CH₃C(CH₃)O adsorbed on the (131) surface of C54-phase TiSi₂ with mixed Si/Ti termination (lattice parameters a < b < c) / rev-vdW-DF2 (remark: this method missed its lab check) / adsorption energy (negative if bound) -2.02 eV / formation energy (against CH4(g), H2O(g) and H2(g)) 0.84 eV
one molybdenum atom on free-standing monolayer 1H-WS₂ with one tungsten vacancy / r²SCAN+rVV10 (remark: not checked against measurements; the atom falls into the opening, which then holds it; leaving the opening costs more) / barrier to pass through the sheet from where it lands 0.00 eV
intermediate of the aqueous Si(OSiH₃)₂Cl-OSiH₃ + OH⁻ reaction (Si–O cleavage, SiO₂ cluster model), 3 further explicit waters, etchant at 1 mol/L, associative path; at this point: adduct / ωB97M-V/SMD//B3LYP-D4 / Si-O Wiberg bond order (bond to the leaving group) 0.55 / intrinsic atomic orbital charge on the central Si 1.72 e / intrinsic atomic orbital charge on the leaving O -1.00 e
SiH₃OH/Mo(321) / r²SCAN+rVV10//rev-vdW-DF2 (remark: the same calculation in rev-vdW-DF2 missed its lab check; some starts fell apart, so it may be short-lived) / adsorption energy (negative if bound) -2.74 eV / formation energy (against H2O(g), SiH4(g) and H2(g)) -3.41 eV
dried amorphous SiO2, with strained, exposed Si and 1.4 free OH per nm², reaction [C6H5N]H* + HfCl4 → [C6H5N]HfCl3* + HCl at a full inhibitor layer of aniline (bound by aniline → C6H6N* + H*; 1.4 per nm²), 1.45 nm² cell / ωB97M-V//r²SCAN+rVV10 (remark: not checked against measurements; one patch of a glass that a learned potential made; the slab has a lower form) / reaction energy (from the separated reactants to the separated products) 0.14 eV
isolated neutral Al–Cr atom pair, lowest electronic state found, relative to the separate atoms / scalar-relativistic MP2 (remark: not checked against measurements) / interaction energy (2.4 Å apart) -0.644 eV
amorphous multicomponent oxide with In, Ga and Zn cations in a mole ratio of 5:1:3, In atom (bonded to 6 O at 2.03 to 2.50 Å), defect-free, quenched sample 2 / r2SCAN meta-GGA (remark: such values missed their lab check, which had only other elements; a learned potential made the glass) / quadrupole coupling C_Q of ¹¹⁵In -336 MHz / field-gradient asymmetry η 0.67
hydroxylated m-HfO₂(-111) with terminal and bridging OH coverages of 2.3 and 2.3 nm⁻², Ti atom (bonded to 4 Cl, and to O of the surface) of intact adsorbed TiCl4, coverage 0.76 per nm² / r²SCAN ΔSCF on r²SCAN+rVV10 geometries (remark: its lab check passed, but had no case like this; its calibration, in a metal, may not carry over; a bond of the surface opens; less sure, as electrons probably drifted into a level that the hole pulls down; less sure for a transition metal in a compound) / core-level Ti 2p3/2 binding energy (from the vacuum level of the adsorbate-free surface, calibrated to one measured line) 463.06 eV
wurtzite GaN with Mg on 8.33% of the cation sites and Ta on 4.17% of the cation sites, stress-free, one quasi-random Ga42Mg4Ta2N48 cell, single domain / r²SCAN+rVV10 (remark: this method missed its lab check) / piezoelectric constant d33 3.6 pm/V / piezoelectric constant d31 -1.7 pm/V / piezoelectric constant d15 -3.3 pm/V / piezoelectric constant d33,f of a clamped film (along c) 2.63 pm/V
Rh–F bond scission in RhF* to give Rh* and F* on B-modified Rh(111) (23.8 B adatoms per nm²), 1.01 nm² cell / harmonic transition-state theory on r²SCAN+rVV10//rev-vdW-DF2 (remark: the same calculation in rev-vdW-DF2 missed its lab check on clean surfaces' barriers; the surface itself rearranges; a bond is so stretched that an adsorbate may be little more than its pieces; the layer rearranges into a lower form than its reference; the layer has a lower arrangement that the search missed; the saddle has no imaginary mode on a rigid slab; counts from the reactant's rearranged layer; the slab's lower magnetic state isn't used) / log10 of the forward rate constant in s⁻¹ (200 °C) 10.6 / log10 of the forward rate constant in s⁻¹ (300 °C) 10.9 / log10 of the forward rate constant in s⁻¹ (400 °C) 11.2
intermediate of the gas-phase protolysis Pt(CH3)3Cp + HCl → Pt(CH3)2CpCl + CH4, singlet, whose only reacting bonds are the old Pt-C and the new H-C / ωB97M-V//ωB97X-D3(BJ) (remark: not checked against measurements) / enthalpy at 298 K relative to the separated reactants 120.2 kJ/mol
a-InGaZnO₄ obtained at a quenching rate of 3 K ps⁻¹, O atom (bonded to 3 Ga and 1 Zn; 3.68 Å from the defect) at interstitial H (charge +1; as a hydroxyl; nearest metals Ga at 2.3 Å, Ga at 2.4 Å, In at 2.6 Å, Ga at 3.0 Å and Ga at 3.0 Å) / r2SCAN meta-GGA (remark: such values missed their lab check; a learned potential made the glass) / quadrupole coupling C_Q of ¹⁷O -3.41 MHz / field-gradient asymmetry η 0.82
GeSi3 (P-4m2), interstitial Mo, an ordered alloy / HSE06 hybrid DFT (remark: a lower state may be missing; less sure for a partly filled d or f shell; this method missed its lab check) / transition level above valence band (+1/0) 0.31 eV / transition level below conduction band (+1/0) 0.62 eV
bare Ru(0001) surface, reaction [C4H9S]* + AlMe3 → Me* + [C4H9S]AlMe2 (AlMe3 = trimethylaluminium) at a full inhibitor layer of butanethiol (bound by BuSH → C4H9S* + ½ H2; 5.7 per nm²), 1.57 nm² cell / rev-vdW-DF2//r²SCAN+rVV10 (remark: not checked against measurements; from a constrained structure, not a true saddle; the top may be a constrained point on the way into the layer) / transition-state energy (relative to the separated reactants) 1.75 eV
Si(111), with one H on each top Si atom, after adsorbing 2.6 HF per nm², 1.15 nm² cell / r²SCAN+rVV10 (remark: a rebuilt layer, which a real surface needn't reach; this method missed its lab check on level shifts) / highest occupied level of the slab (relative to vacuum) -5.47 eV / lowest unoccupied level of the slab (relative to vacuum) -4.08 eV
freestanding anatase (I41/amd) TiO₂ (001) slab with 6 cation layers, 2×2 cell, with 3 × (O replaced by 2 F) on each face per 57 Å² cell / r²SCAN+rVV10 (remark: not checked against measurements) / change from the bulk in the spacing between cation layers 1 and 2 (counted from the surface, mean of both faces) 0.5 % / change from the bulk in the spacing between cation layers 2 and 3 (counted from the surface, mean of both faces) -0.3 % / change from the bulk in the spacing between cation layers 3 and 4 (counted from the surface, mean of both faces) 0.0 %
amorphous multicomponent oxide with In, Ga and Zn cations in a mole ratio of 1:1:2, O atom (bonded to 1 In and 2 Ga; 2.78 Å from the defect) at an O vacancy holding one H (charge -1; as H on metal; the missing O was bonded to 1 Ga and 2 Zn; nearest metals Ga at 1.8 Å, Zn at 2.0 Å, Zn at 2.6 Å, Zn at 3.2 Å and Zn at 3.7 Å) / LAK on r²SCAN geometries (remark: such values missed their lab check; a learned potential made the glass; it may ionize in a larger cell; metals trap two of the electrons, and in HSE06 such forms are almost never as stable as charge +1; includes a lasting rearrangement of the glass) / quadrupole coupling C_Q of ¹⁷O 5.51 MHz
one Y atom on defect-free freestanding single-layer 1T-PtSe₂ / RPBE on r²SCAN+rVV10 geometries (remark: not checked against measurements; may not be converged) / barrier to pass through the sheet from its deepest site 2.09 eV
tetragonal rutile SnO₂, vacant O site, charge +1, spin 1/2, about C2v symmetry, nucleus: Sn with 5 O at 2.01 to 2.06 Å, with the most spin, mean of 2 alike / HSE06 hybrid DFT / net spin on the atom (in its Voronoi cell) 0.172 electrons / net s spin on the atom (in its PAW sphere) 0.058 electrons / net p spin on the atom (in its PAW sphere) 0.029 electrons / net d spin on the atom (in its PAW sphere) 0.014 electrons / net f spin on the atom (in its PAW sphere) 0.002 electrons
bare W(110) surface, MoCl5 adsorbed on a full inhibitor layer of dichlorodimethylsilane (bound by SiMe2Cl2 → SiC2H6* + 2 Cl*; 2.0 per nm²), less one molecule per cell,, 1.48 nm² cell, gas at 10 Pa / transition-state theory on r²SCAN+rVV10 (remark: not checked against measurements; the inhibitors move aside, over an unknown barrier; with estimated vibrations) / log10 of the equilibrium fractional coverage by the intact molecule, ignoring reactions (400 °C) 0.0
wurtzite Al0.67Sc0.33N with As on 2.08% of the anion sites, stress-free, one quasi-random Al32Sc16N47As cell, single domain / HSE06 hybrid DFT (remark: not checked against measurements) / piezoelectric constant e33 2.40 C/m² / piezoelectric constant e31 -0.68 C/m² / piezoelectric constant e15 -0.24 C/m² / piezoelectric constant e31,f of a clamped film -2.09 C/m²
amorphous multicomponent oxide with In, Ga and Zn cations in a mole ratio of 2:1:1, O atom (bonded to 3 In and 1 Zn at 1.97 to 2.27 Å), defect-free, quenched sample 5 / r2SCAN meta-GGA (remark: such values missed their lab check; a learned potential made the glass) / quadrupole coupling C_Q of ¹⁷O -2.33 MHz / field-gradient asymmetry η 0.46
amorphous Ga-Zn mixed oxide with a molar Ga-to-Zn ratio of 1:5, Zn atom (bonded to 4 O; 2.45 Å from the defect) at interstitial H (charge +1; as a hydroxyl; nearest metals Zn at 2.4 Å, Zn at 2.6 Å, Zn at 2.6 Å, Zn at 2.6 Å and Zn at 2.7 Å) / LAK on r²SCAN geometries (remark: such values missed their lab check; a learned potential made the glass) / quadrupole coupling C_Q of ⁶⁷Zn -11.4 MHz
gas-phase reaction PH2(OtBu) → PH2(OH) + Me2C=CH2 / PBE0-D3(BJ) (remark: not checked against measurements) / reaction enthalpy at 298 K 71.9 kJ/mol / reaction entropy at 298 K and 1 bar 177 J/(mol K)